r²SCAN+rVV10 run on interstitial C at the coincidence interface of Si-terminated CoSi2(111) with two sheets of graphene, one solute atom per 1.10 nm², matched at 3:7 surface cells, rotated by 10.9°, graphene strained by 0.1% and 0.1% (remark: the same calculation in r2SCAN missed its lab check; an idealized interface, with no sites tried inside the graphene; it's nearly two separate defects in one place; on the faces it's nearly two separate defects) finished: change in the work of separation per area (solute on the graphene fracture surface) = 0.77 J/m²